DFT results

At the RPBE level, S at the Σ7 (0001) twist grain boundary in hcp Ru (one solute atom per 1.33 nm²) (remark: the same calculation in r2SCAN missed its lab check) shows a segregation energy at the most stable site, relative to a substitutional site in bulk Ru (negative = favorable segregation) of -1.36 eV. According to RPBE, Mn segregated to the coincidence interface between Ru(0001) and O-terminated alpha-quartz SiO2(0001) (one solute atom per 0.82 nm², matched at 13:4 surface cells, rotated by 13.9°, SiO2 strained by -0.9% and -0.9%) (remark: not checked against measurements; an idealized interface, with no sites tried inside the SiO2) has a segregation energy at the most stable site, relative to a substitutional site in bulk Ru (negative = favorable segregation) of -1.02 eV. According to DFT (r2SCAN), S at the coincidence boundary between Ru (0001) and WC-prototype TaN (0001) terminated by Ta (substituting for Ru 0.8 Å from the interface plane, one solute atom per 1.01 nm², matched at 16:13 surface cells, rotated by 13.9°, TaN strained by 2.2% and 2.2%) (remark: not checked against measurements; an idealized interface, with no sites tried inside the TaN) has a segregation energy relative to a substitutional site in bulk Ru (negative = favorable segregation) of -1.09 eV.